Calculated properties

With HSE06 on r²SCAN geometries, we obtain for an O atom (bonded to 2 In and 1 Ga at 1.83 to 2.12 Å) in amorphous phase of In-Ga-Zn-O with 1:2:1 cation stoichiometry (defect-free, quenched sample 7) (remark: such values missed their lab check; a learned potential made the glass) a quadrupole coupling C_Q of ¹⁷O of 5.33 MHz.

Calculations on a single Cu adatom on Al(111) with Pb in a quarter of its top layer with RPBE (remark: not checked against measurements; the adatom is metastable, as it's lower once it enters or rearranges the surface; the added element's arrangement is assumed) yield a hopping diffusion barrier in the easiest direction of 0.642 eV and a barrier for exchange with a surface atom of 0.457 eV.

Calculations on the gas-phase reaction TaF → Ta + F with a collision-limit estimate on CCSD(T)//PBE0-D3(BJ) (remark: not checked against measurements; spin-orbit coupling is treated only roughly; the program warned about an electronic state) yield a log10 of an upper bound on the high-pressure rate constant in s⁻¹ (200 °C) of -46.8, a log10 of an upper bound on the high-pressure rate constant in s⁻¹ (300 °C) of -35.9 and a log10 of an upper bound on the high-pressure rate constant in s⁻¹ (400 °C) of -28.3.

With r2SCAN meta-GGA, we obtain for substitutional Rh on the Al site in ordered In0.25Al0.75P [P-43m, #215] (an ordered alloy) (remark: this charge state isn't settled) a Bader charge of the Rh atom (defect charge 0) of 0.00 e, a Bader charge of the Rh atom (defect charge -1) of -0.02 e and a Bader charge of the Rh atom (defect charge -2) of -0.07 e.